Computed values

Task: estimate the rev-vdW-DF2 result for HCHO_ads on ruthenium (0001).
Answer: nearest-neighbour C_ads–Ru_surf distance 2.13 Å, nearest-neighbour O_ads–Ru_surf distance 2.13 Å, C-H bond length of the adsorbed species 1.10 Å and C-O bond length of the adsorbed species 1.41 Å